crystal	space group	functional	calculated energy gap [eV]
InGaSe₂	No. 156	HSEsol	1.04